crystal; space group; theory; result
TlAgO(SeO₄); No. 15; DFT (r2SCAN); "electric field gradient (EFG) V_zz at thallium nuclei -57.6 ×10²¹ V/m²; EFG asymmetry parameter η at the Tl site 0.06; electric field gradient (EFG) V_zz at silver nuclei -8.43 ×10²¹ V/m²; EFG asymmetry parameter η at the Ag site 0.57; electric field gradient (EFG) V_zz at selenium nuclei -0.73 ×10²¹ V/m²; EFG asymmetry parameter η at the Se site 0.85"
Ba₂Co₂Ge₂C; No. 2; DFT (r2SCAN); "electric field gradient (EFG) V_zz at carbon nuclei -3.72 ×10²¹ V/m²; EFG asymmetry parameter η at the C site 0.15"
Ta₂Ni₃Si; No. 194; DFT (r2SCAN); "electric field gradient (EFG) V_zz at tantalum nuclei -4.12 ×10²¹ V/m²; EFG asymmetry parameter η at the Ta site 0.00; unsigned quadrupole coupling constant (QCC) of Ta 316 MHz; frequency of the uppermost Ta NQR line 67.7 MHz; electric field gradient (EFG) V_zz at nickel nuclei -0.97 ×10²¹ V/m²; EFG asymmetry parameter η at the Ni site 0.39"
Rb₅NbO₄F₂; No. 38; DFT (r2SCAN); "electric field gradient (EFG) V_zz at niobium nuclei -1.43 ×10²¹ V/m²; EFG asymmetry parameter η at the Nb site 0.69; unsigned quadrupole coupling constant (QCC) of Nb 11.1 MHz; frequency of the uppermost Nb NQR line 1.77 MHz; electric field gradient (EFG) V_zz at fluorine nuclei -1.01 ×10²¹ V/m²; EFG asymmetry parameter η at the F site 0.91"
Ti₂Nb₂VB₆; No. 65; DFT (r2SCAN); "electric field gradient (EFG) V_zz at titanium nuclei -1.26 ×10²¹ V/m²; EFG asymmetry parameter η at the Ti site 0.43; unsigned quadrupole coupling constant (QCC) of Ti 7.54 MHz; frequency of the uppermost Ti NQR line 1.58 MHz; electric field gradient (EFG) V_zz at niobium nuclei -3.58 ×10²¹ V/m²; EFG asymmetry parameter η at the Nb site 0.22"
Sr2Ni2Cu; Immm; DFT (r2SCAN); "electric field gradient (EFG) V_zz at strontium nuclei 4.13 ×10²¹ V/m²; EFG asymmetry parameter η at the Sr site 0.89; unsigned quadrupole coupling constant (QCC) of Sr 30.5 MHz; frequency of the uppermost Sr NQR line 4.74 MHz; electric field gradient (EFG) V_zz at nickel nuclei 3.61 ×10²¹ V/m²; EFG asymmetry parameter η at the Ni site 0.04"
C₃₀H₃₂Cl₂Cu₂N₆O₂S₂; No. 12; r2SCAN+rVV10; "electric field gradient (EFG) V_zz at copper nuclei 6.97 ×10²¹ V/m²; EFG asymmetry parameter η at the Cu site 0.76; unsigned quadrupole coupling constant (QCC) of Cu 37.1 MHz; frequency of the uppermost Cu NQR line 20.3 MHz; electric field gradient (EFG) V_zz at oxygen nuclei 16.1 ×10²¹ V/m²; EFG asymmetry parameter η at the O site 0.34"
Y₃S₂; No. 167; DFT (r2SCAN); "electric field gradient (EFG) V_zz at yttrium nuclei 3.64 ×10²¹ V/m²; EFG asymmetry parameter η at the Y site 0.79; electric field gradient (EFG) V_zz at sulfur nuclei -1.40 ×10²¹ V/m²; EFG asymmetry parameter η at the S site 0.00; unsigned quadrupole coupling constant (QCC) of S 2.35 MHz; frequency of the uppermost S NQR line 1.18 MHz"